DFT results

LDA (VWN)+SOC gives PbHgTe2 [C2/m] a D(E) averaged from about 0.4 eV below to about 0.4 eV above E_F of 0.402 states/eV per atom.

PBEsol+U gives LaMnSbO6 [P312] (remark: doubtful) a harmonic mean of the directional hole effective masses of 3.650 m_e.